DFT results

formula  space group  functional  remark  ΔH<sub>f</sub> [eV/atom]  expt.
tetragonal InPbS<sub>2</sub>  P4/mmm, #123  GGA-PBEsol  -  -0.48  -
rhombohedral ZrAgTeSe  R3m, #160  GGA-PBEsol  -  -0.62  -
orthorhombic Ca<sub>2</sub>AgPb  Amm2, #38  GGA-PBEsol  -  -0.41  -
TiO2  Pnma  GGA-PBEsol  -  -3.11  TiO2 (phase not stated): formation enthalpy = -944.7 kJ/mol (298 K)
MoVTe4  P-6m2  rev-vdW-DF2  -  -0.28  -
orthorhombic ordered AlP<sub>0.25</sub>As<sub>0.75</sub>  Amm2, #38  GGA-PBEsol  -  -0.46  -
L21 ZnCo<sub>2</sub>Ge  -  GGA-PBEsol  -  -0.20  -
monoclinic HfSnS<sub>2</sub>Se<sub>2</sub>  Pm, #6  DFT-LDA  doubtful: it includes the strain energy of another functional's geometry  -0.90  -
orthorhombic CuGaSTe  Aem2, #39  optB86b-vdW  doubtful: it includes the strain energy of another functional's geometry  -0.37  -
trigonal Cr<sub>2</sub>Rh<sub>3</sub>Sb  P-3m1, #164  GGA-PBE  -  -0.09  -
LiAg5Sn2  Pm  GGA-PBE  doubtful: it includes the strain energy of another functional's geometry  -0.09  -
orthorhombic TmDyFe<sub>4</sub>Ni<sub>6</sub>  Pmmm, #47  GGA-PBE  -  -0.24  -